Simulation summary

| Compound | Symmetry | Case | Theory | Remark | Result |
|---|---|---|---|---|---|
| K6Na6BiP3 | Cm | - | EV93 | - | orientationally averaged effective hole mass (harmonic average) 0.389 m_0 |
| In4Ga2Se5S | P3m1 | ε_[1-100] = -1.2%, uniaxial | rev-vdW-DF2 | - | orientationally averaged effective hole mass (harmonic average) 0.116 m_0; strain energy Es 0.802 meV/atom; axial stress under uniaxial loading (tensile positive) -0.736 GPa |
| scandium tantalum oxide (ScTaO4) | P2_1 | shear strain of +4.5% between the [100] and [010] directions | r2SCAN meta-GGA | doubtful | orientationally averaged effective hole mass (harmonic average) 3.359 m_0 |
| NaAs4N3O6 | P6/mmm | - | r²SCAN+D3(BJ) | - | orientationally averaged effective hole mass (harmonic average) 1.792 m_0; optical transition energy (median) 7.565 eV |
| Ga2AlAsSe3 | Cm | - | LAK | - | orientationally averaged effective hole mass (harmonic average) 0.779 m_0 |
| B2 SrTe | - | at a pressure of 2 GPa | DFT (PBEsol) | doubtful: the gap is so narrow that the bands may be inverted | orientationally averaged effective hole mass (harmonic average) 0.235 m_0 |
| Ca3Sc3Sn2TaO14 | P321 | - | TM | - | orientationally averaged effective hole mass (harmonic average) 1.687 m_0 |
| magnesium potassium aluminum telluride (Mg2KAlTe4) | I-42m | - | r2SCAN meta-GGA | doubtful | orientationally averaged effective hole mass (harmonic average) 0.665 m_0 |
| lead fluoride (PbF4) | C2/c | - | rev-vdW-DF2 | doubtful | orientationally averaged effective hole mass (harmonic average) 1.063 m_0 |
| SnMn3STe3 | P3m1 | - | r2SCAN meta-GGA | - | orientationally averaged effective hole mass (harmonic average) 0.431 m_0; highest spin magnetic moment among all atomic sites 4.489 μB |
| Zn3Se2Te | I-4m2 | ε_[100] = +1%, uniaxial | DFT (PBEsol) | - | orientationally averaged effective hole mass (harmonic average) 0.200 m_0; optical transition energy (median) 4.847 eV; strain energy Es 0.492 meV/atom; axial stress under uniaxial loading (tensile positive) 0.725 GPa |
| MgZrSi2O7 | C2 | - | MS2 | - | orientationally averaged effective hole mass (harmonic average) 2.516 m_0 |
| Sn2PtS3Se3 | P3m1 | - | DFT-LDA | - | orientationally averaged effective hole mass (harmonic average) 1.212 m_0 |
| GaAl6NAs6 | Cm | in the GaAl6NP6 lattice | r2SCAN meta-GGA | - | orientationally averaged effective hole mass (harmonic average) 0.356 m_0 |
| InSiTe3 | - | sheet, -3% equibiaxial in-plane strain | GLLB-SC | doubtful | orientationally averaged effective hole mass (harmonic average) 0.295 m_0 |
| CaAt2 | P-3m1 | +1% (0001) biaxial strain | MS1 | - | orientationally averaged effective hole mass (harmonic average) 0.641 m_0 |